Crystal & Space group & System & Functional & Remark & Result \\
\hline
amorphous In-Ga-Zn oxide (In:Ga:Zn = 5:1:3) & - & O atom (bonded to 3 In and 1 Zn at 2.02 to 2.22 Å), defect-free, quenched sample 2 & LAK on r2SCAN geometries & such values missed their lab check; a learned potential made the glass & ¹⁷O QCC (C_Q) 2.64 MHz \\
free-standing (110) film of 10 cation layers cut from zinc blende (F-43m) AlN & - & Miller indices referred to a 4.4 × 4.4 × 4.4 Å cell, 2×2 surface cell, 3 H$_{2}$O adsorbed per 54 Å² cell on each surface & r2SCAN+rVV10 & not checked against measurements & ΔE vs. bulk WZ (P63mc) + free H$_{2}$O at 0 K -25.5 meV per cation; energy of the crystal that it was cut from relative to the bulk wurtzite (P63mc) phase 47.6 meV per cation \\
isolated Au atom on substrate-free 1H-MoS$_{2}$ single layer with two side-by-side through-thickness S divacancies & - & in its adsorbed configuration & r2SCAN+rVV10 & - & net Bader charge of Au -0.22 e; Hirshfeld magnetic moment of Au 0.02 Bohr magnetons; M$_{tot}$ 1 Bohr magnetons; minimum Au–Mo separation 2.70 Å \\
OH-terminated amorphous SiO$_{2}$ (4.1 OH nm⁻²) & - & reaction C6H15OSi* + H* → C6H16OSi at a full inhibitor layer of butyl(dimethylamino)dimethylsilane (bound by SiMe2(nBu)(NMe2) + H* → SiC6H15* + C2H7N; 2.1 per nm²), surface cell area 1.45 nm² & transition-state theory on rev-vdW-DF2//r2SCAN+rVV10 & r2SCAN+rVV10 missed its lab check on layers' densities and losses; a higher saddle may lie on the way; an unconfirmed saddle; one patch of a glass that a learned potential made; the saddle covers only part of the step; the slab has a lower form; with estimated vibrations & log10(r$_{net}$ / s⁻¹) per site at 150 °C, competing reactions neglected -11.2; log10(r$_{net}$ / s⁻¹) per site at 250 °C, competing reactions neglected -5.3; log10(r$_{net}$ / s⁻¹) per site at 350 °C, competing reactions neglected -1.9; log10(r$_{net}$ / s⁻¹) per site at 450 °C, competing reactions neglected 0.3 \\
gas-phase dissociative electron attachment e⁻ + MoCp(NH2) → MoCp⁻ + NH2 & - & - & r2SCAN-D4//ωB97X-D3(BJ) & not checked against measurements & thermodynamic threshold energy at 0 K 3.02 eV \\
gas-phase reaction Ti(NEt2)4 + NH3 → Ti(NH2)(NEt2)3 + HNEt2 & - & - & PBE0-D3(BJ) & not checked against measurements; the barrier from the reactants' complex may be much higher & ΔH^‡ at 298 K for one step, referenced to isolated reactants 56.8 kJ/mol; entropy of activation at 298 K and 1 bar (elementary step, from separated reactants) -182 J/(mol K) \\
wolfram (W) & Im$\bar{3}$m & He$_{\mathrm{i}}$, lowest-energy structure on the migration pathway & r2SCAN & the same calculation in PBEsol missed its lab check & lowest eigenvalue of the elastic dipole tensor (positive for lattice expansion) 10.7 eV; intermediate principal elastic dipole component (sign convention: positive = expansive) 10.8 eV; highest principal component of the elastic dipole tensor, P$_{max}$ (positive for expansion of the host) 10.8 eV \\
free pair of neutral chromium and zinc atoms & - & lowest-energy state found, with respect to the isolated atoms & scalar-relativistic ωB97M-V & not checked against measurements & pair interaction energy at an interatomic distance of 0.6 Å 625.6 eV; pair interaction energy at an interatomic distance of 0.7 Å 359.0 eV; pair interaction energy at an interatomic distance of 0.8 Å 219.3 eV; pair interaction energy at an interatomic distance of 0.9 Å 138.4 eV; pair interaction energy at an interatomic distance of 1 Å 88.91 eV; pair interaction energy at an interatomic distance of 1.1 Å 57.83 eV \\
rutile TiO$_{2}$ with 2 Sc_Ti and 1 V_O per 8-f.u. cell & - & lowest-energy configuration found, (110) film under 0% biaxial strain, space group Imm2, ideal rutile axes with a ≤ b, single domain, 0 K, constant strain & r2SCAN+rVV10 with PBEsol's Born charges and ε∞ & this method missed its lab check; for one orientation of the dopants; undoped rutile TiO2 comes out much too soft & mean static relative permittivity 38.0; static dielectric constant ε$_{s}$ normal to the film plane 19.1; static dielectric constant ε$_{0}$ in the a direction 37.4; static relative permittivity along the b axis 37.4; static dielectric constant along c 39.3 \\
gas-phase dissociative electron attachment e⁻ + C2HF3 → CHF=CF⁻ + F & - & parent molecule: trifluoroethylene & B2GP-PLYP-D3(BJ)//ωB97X-D3(BJ) & not checked against measurements & thermodynamic threshold energy at 0 K 3.44 eV \\
H loss from SiH$_{3}$N(CH$_{3}$)$_{2}$* to give SiH$_{2}$N(CH$_{3}$)$_{2}$* and H* on the Si-terminated (111) facet of CoSi$_{2}$ already carrying 16.1 Si adatoms per nm² & - & supercell area of 1.12 nm² & harmonic transition-state theory on RPBE//rev-vdW-DF2 & may be too fast, as any rise to the separated fragments isn't counted; the reactant is unbound in this method, so this means little & base-10 logarithm of the forward reaction rate constant in s⁻¹ at 200 °C 8.5; base-10 logarithm of the forward reaction rate constant in s⁻¹ at 300 °C 9.1; base-10 logarithm of the forward reaction rate constant in s⁻¹ at 400 °C 9.6 \\
free pair of neutral nitrogen and zirconium atoms & - & lowest-energy state found, with respect to the isolated atoms & scalar-relativistic Hartree-Fock & not checked against measurements & pair interaction energy at an interatomic distance of 0.45 Å 808.4 eV; pair interaction energy at an interatomic distance of 0.5 Å 602.0 eV; pair interaction energy at an interatomic distance of 0.6 Å 349.9 eV; pair interaction energy at an interatomic distance of 0.7 Å 205.2 eV; pair interaction energy at an interatomic distance of 0.8 Å 119.1 eV; pair interaction energy at an interatomic distance of 0.9 Å 68.14 eV \\